* PdIrO4 in P2/m: DFT (r2SCAN) largest atomic moment 0.42 μB, magnetisation 0.00 T, size of the spin polarisation at Fermi level 0.00 %, lead of parallel spins over the best other order -31 meV per magnetic atom